compound & symmetry & method & result \\
\hline
NaCmCl4 & No. 2 & r2SCAN+rVV10 & sizes of spin moments (with spin-orbit coupling, Cm) 6.47 μB \\
Sc2CoAuC & P4/mmm & r2SCAN & sizes of spin moments (with spin-orbit coupling, Co) 1.04 μB \\
SrU(BO3)2 & No. 148 & r2SCAN+U & sizes of spin moments (with spin-orbit coupling, U) 1.62 μB; net spin moment (with spin-orbit coupling) 1.91 μB per formula unit \\
Ti2Mn2Ir2ZnAl & P-4m2 & r2SCAN & sizes of spin moments (with spin-orbit coupling, Mn) 3.65 μB \\